Simulation summary

(11-20) hexagonal chromium nitride Cr3N surface in P6_322, #182, 4.6 Å thin film by HSE12s (remark: doubtful: it includes the strain energy of another functional's geometry) -> surface energy γ 2.35 J/m^2
Sc2CrH6 in Fm-3m, (111) surface, 7.5 Å film by HISS (remark: doubtful: it includes the strain energy of another functional's geometry) -> surface energy γ 1.09 J/m^2
SnGe2Se2Te in Cmc21, (100) surface, 8.7 Å film by GGA-PBEsol -> surface energy γ 0.20 J/m^2
VTa2NbC4 in R-3m, (11-20) surface, 4.6 Å film by GGA-PBEsol -> surface energy γ 3.63 J/m^2
Ta4Rh5 in I4/mmm, (100) surface, 4.2 Å film by PET-OMat-S (machine-learned potential) -> surface energy γ 2.65 J/m^2
(11-20) trigonal cesium technetium fluoride Cs2TcF6 surface in P-3m1, #164, 9.3 Å thin film by r²SCAN -> surface energy γ 0.32 J/m^2
Cd2OS in Cmc21, (110) surface, 7.0 Å film by PET-MAD-S 1.6 (machine-learned potential) (remark: doubtful: the cells may differ in a second way, such as a distortion that only some of them made, so their differences needn't come from the stated change) -> surface energy γ 0.43 J/m^2
(001) tetragonal cesium fluoride CsF2 surface in I4/mmm, #139, 17.8 Å thin film by r²SCAN+SOC -> surface energy γ 0.14 J/m^2
(100) orthorhombic Pt-Au compound PtAu surface in Cmmm, #65, 5.6 Å thin film by DFT-LDA -> surface energy γ 2.50 J/m^2
Mg3Y3PtSi2 in P-62m, (10-10) surface, 12.4 Å film by DFT-LDA (remark: doubtful: it includes the strain energy of another functional's geometry) -> surface energy γ 1.53 J/m^2
(001) orthorhombic zirconium palladium germanide ZrPdGe surface in Pnma, #62, 15.4 Å thin film by GGA-PBEsol -> surface energy γ 2.36 J/m^2
(100) tetragonal barium cobalt silicide BaCoSi surface in P4/nmm, #129, 3.9 Å thin film by GGA-PBEsol -> surface energy γ 1.01 J/m^2
(010) monoclinic zirconium cobalt germanide Zr2CoGe2 surface in C2/m, #12, 3.9 Å thin film by HSE (remark: doubtful: it includes the strain energy of another functional's geometry) -> surface energy γ 2.14 J/m^2
BaCaPb in Pnma, (100) surface, 8.8 Å film by r²SCAN (remark: doubtful: the cell's symmetry or starting geometry may have kept it from a lower structure) -> surface energy γ 0.82 J/m^2
(11-20) trigonal Sr-Sc-Pt-Ga compound SrScPt2Ga2 surface in P-3m1, #164, 8.8 Å thin film by HSE (remark: doubtful: it includes the strain energy of another functional's geometry) -> surface energy γ 1.23 J/m^2
(100) tetragonal cadmium mercury selenide Cd4HgSe5 surface in I-4m2, #119, 8.6 Å thin film by mBEEF (remark: doubtful: it includes the strain energy of another functional's geometry) -> surface energy γ 0.26 J/m^2
(110) tetragonal Ti-Mo-Ni compound Ti4MoNi surface in P4/mmm, #123, 8.7 Å thin film by EAM (force field) -> surface energy γ 1.56 J/m^2
(10-10) trigonal Fe-Rh-Cu compound Fe2Rh3Cu surface in P-3m1, #164, 10.8 Å thin film by r²SCAN -> surface energy γ 2.36 J/m^2
(11-20) rhombohedral cesium potassium mercury antimonide Cs2K2HgSb2 surface in R-3m, #166, 12.2 Å thin film by r²SCAN -> surface energy γ 0.21 J/m^2
(100) monoclinic AlCaSiN3 surface in P2_1, #4, 4.9 Å thin film by PET-OMAD-S (machine-learned potential) -> surface energy γ 1.47 J/m^2
(110) cubic Mg-Y-Sc-Al compound MgYScAl surface in F-43m, #216, 10.0 Å thin film by PET-OMAD-S (machine-learned potential) -> surface energy γ 1.13 J/m^2
(110) tetragonal Fe-Pt compound Fe4Pt5 surface in I4/mmm, #139, 11.4 Å thin film by PET-OMat-S (machine-learned potential) -> surface energy γ 2.27 J/m^2
(001) orthorhombic Ta-Nb-W-Mo compound Ta2NbW3Mo6 surface in Immm, #71, 13.4 Å thin film by HSE (remark: doubtful: it includes the strain energy of another functional's geometry) -> surface energy γ 3.29 J/m^2
(110) tetragonal palladium chromium oxide PdCrO4 surface in I4_1md, #109, 8.9 Å thin film by HISS (remark: doubtful: it includes the strain energy of another functional's geometry) -> surface energy γ 1.39 J/m^2